| Formula | Functional | Result |
|---|---|---|
| 20 µm of 4H-AlGaN2, doped to 2e15 cm⁻³ | VASP (mBJ) | breakdown voltage 9170 V; peak field at breakdown 4.98 MV/cm; log10 of the tunnelling current at breakdown -7.07 A/cm²; field at which electrons ionise 10⁴ times per cm 6.11 MV/cm; electrons' drift velocity at breakdown 0.639 10⁷ cm/s |
| GaN (4H polytype, thickness 7 µm, dopant density 1E+16 cm-3) | Quantum ESPRESSO (PBE) | breakdown voltage 922 V; log10 of the tunnelling current at breakdown -0.0312 A/cm²; field at which electrons ionise 10⁴ times per cm 2.41 MV/cm; holes' ionisation threshold 2.88 eV |
| 20-µm-thick diamond-cubic carbon drift layer doped at 2×10¹⁵ cm⁻³ | PBE bands corrected to HSE06 with PBE electron-phonon scattering, in energy-diffusion and device equations | breakdown voltage 3640 V |